Ir(CH2CHCH2)(CH2CHCH)* fragmentation step giving Ir(CH2CHCH2)* + CH2CHCH* on an Ir(211) slab by rev-vdW-DF2 (remark: this method missed its lab check) → intrinsic activation energy of the surface step, from the adsorbed reactant 0.50 eV
H-transfer step from adsorbed CCHCH2CO to the Ru(0001) surface, CCHCH2CO* → CCHCHCO* + H* by rev-vdW-DF2 (remark: this method missed its lab check) → intrinsic activation energy of the surface step, from the adsorbed reactant 0.28 eV
H-transfer step from adsorbed CH2CHCC to the Mo(111) surface, CH2CHCC* → CHCHCC* + H* by rev-vdW-DF2 (remark: this method missed its lab check) → intrinsic activation energy of the surface step, from the adsorbed reactant 0.62 eV
H-transfer step from adsorbed CH3CHC(O)CHCHCHCH to the Rh(111) surface, CH3CHC(O)CHCHCHCH* → CH3CHC(O)CHCHCHC* + H* by RPBE//rev-vdW-DF2 → intrinsic activation energy of the surface step, from the adsorbed reactant 0.43 eV